Calculated properties

We ran r2SCAN+rVV10 on PbCN2 in C2/m, monoclinic and found that its maximum eigenvalue of the hole effective-mass tensor is 16.81 mₑ, its VB1–VB2 splitting at the VBM is 0.32 eV, its smallest vertical gap to the next band up among states near the conduction band edge is 0.69 eV, its minimum energy spacing between the highest and second-highest valence bands near the band edge is 0.08 eV, its m_h* (lightest in-plane direction) is 0.35 mₑ and its in-plane m*_h,max/m*_h,min is 6.6.